First-principles data

compound	symmetry	functional	remark	heat of formation [eV atom⁻¹]
WSiC$_2$	P3m1, #156	PBEsol	-	0.2
CaPbSn2O6	I-42m	MACE-MPA-0 (machine-learned potential)	-	-1.9
ordered In$_{0.5}$Al$_{0.5}$N	I-42d, #122	PBEsol	doubtful: it includes the strain energy of another functional's geometry	-0.7
HfV$_2$WN$_2$	P4mm, #99	PBEsol	-	-0.9